Computed values

Calculations on MgPt6Al5 [C2/m, monoclinic] with r²SCAN yield an unscreened plasma energy of the conduction electrons of 6.71 eV, a lowest unscreened intraband plasma energy over electric-field directions of 5.22 eV, an energy of the lowest plasmon mode of 19.62 eV, a localized surface plasmon resonance quality factor −ε1/ε2 at 633 nm of 0.58, an opaque-surface solar absorptance α_sol of 32 % and a visible light transmittance of a 10 nm film of 34 %. Calculations on ZrTi2Zn [P4/mmm, tetragonal] with r²SCAN yield an unscreened plasma energy of the conduction electrons of 2.39 eV, an energy of the lowest plasmon mode of 14.89 eV, a localized surface plasmon resonance quality factor −ε1/ε2 at 633 nm of 0.11, an opaque-surface solar absorptance α_sol of 39 %, a visible light transmittance of a 10 nm film of 21 % and a width of the hyperbolic region of 0.00 eV. Calculations on Mn5AuS8 [F-43m, cubic] with r²SCAN yield an unscreened plasma energy of the conduction electrons of 2.03 eV, an energy of the lowest plasmon mode of 19.82 eV, an opaque-surface solar absorptance α_sol of 62 %, a visible light transmittance of a 10 nm film of 46 % and an absorptive part ε2 of the interband dielectric function averaged from 800 to 2500 nm of 12. Calculations on YSc2Mg [P4/mmm, tetragonal] with r²SCAN yield an unscreened plasma energy of the conduction electrons of 2.46 eV, a lowest unscreened intraband plasma energy over electric-field directions of 1.41 eV, an energy of the lowest plasmon mode of 12.14 eV, a localized surface plasmon resonance quality factor −ε1/ε2 at 633 nm of 0.20, an opaque-surface solar absorptance α_sol of 43 % and a visible light transmittance of a 10 nm film of 29 %. Calculations on Sr2IrSn2 [C2/m, monoclinic] with r²SCAN yield an unscreened plasma energy of the conduction electrons of 2.82 eV, a lowest unscreened intraband plasma energy over electric-field directions of 1.74 eV, an energy of the lowest plasmon mode of 11.80 eV, an opaque-surface solar absorptance α_sol of 52 %, a visible light transmittance of a 10 nm film of 35 % and a width of the hyperbolic region of 0.00 eV. With r²SCAN, we obtain for La2AgGa7 [P4mm] an unscreened plasma energy of the conduction electrons of 3.39 eV, a lowest unscreened intraband plasma energy over electric-field directions of 2.20 eV, an energy of the lowest plasmon mode of 13.23 eV, a localized surface plasmon resonance quality factor −ε1/ε2 at 633 nm of 0.19, an opaque-surface solar absorptance α_sol of 35 % and a visible light transmittance of a 10 nm film of 17 %. Calculations on Mg4PtZn2 [R-3m] with r²SCAN yield an unscreened plasma energy of the conduction electrons of 5.66 eV, a lowest unscreened intraband plasma energy over electric-field directions of 4.73 eV, an energy of the lowest plasmon mode of 12.24 eV, a localized surface plasmon resonance quality factor −ε1/ε2 at 633 nm of 0.75, an opaque-surface solar absorptance α_sol of 27 % and a visible light transmittance of a 10 nm film of 20 %. With r²SCAN, we obtain for Ba2RuPtGa6 [R-3m, rhombohedral] an unscreened plasma energy of the conduction electrons of 2.53 eV, a lowest unscreened intraband plasma energy over electric-field directions of 2.18 eV, an energy of the lowest plasmon mode of 12.02 eV, an opaque-surface solar absorptance α_sol of 47 %, a visible light transmittance of a 10 nm film of 26 % and a width of the hyperbolic region of 0.00 eV. With r²SCAN, we obtain for Hf2Zr [I4/mmm, tetragonal] an unscreened plasma energy of the conduction electrons of 5.57 eV, a lowest unscreened intraband plasma energy over electric-field directions of 5.00 eV, an energy of the lowest plasmon mode of 16.66 eV, a localized surface plasmon resonance quality factor −ε1/ε2 at 633 nm of 0.40, an opaque-surface solar absorptance α_sol of 38 % and a visible light transmittance of a 10 nm film of 30 %. With r²SCAN, we obtain for Y5Zr3 [Cmmm] an unscreened plasma energy of the conduction electrons of 2.90 eV, a lowest unscreened intraband plasma energy over electric-field directions of 2.68 eV, an energy of the lowest plasmon mode of 13.75 eV, a localized surface plasmon resonance quality factor −ε1/ε2 at 633 nm of 0.20, an opaque-surface solar absorptance α_sol of 38 % and a visible light transmittance of a 10 nm film of 27 %. With r²SCAN, we obtain for CsIr2As2 [I4/mmm] an unscreened plasma energy of the conduction electrons of 3.30 eV, a lowest unscreened intraband plasma energy over electric-field directions of 1.60 eV, an energy of the lowest plasmon mode of 22.19 eV, an opaque-surface solar absorptance α_sol of 64 %, a visible light transmittance of a 10 nm film of 38 % and a width of the hyperbolic region of 0.24 eV. With r²SCAN, we obtain for YIrCu [Imma, orthorhombic] an unscreened plasma energy of the conduction electrons of 3.80 eV, a lowest unscreened intraband plasma energy over electric-field directions of 3.62 eV, an energy of the lowest plasmon mode of 13.36 eV, a localized surface plasmon resonance quality factor −ε1/ε2 at 633 nm of 0.03, an opaque-surface solar absorptance α_sol of 40 % and a visible light transmittance of a 10 nm film of 19 %.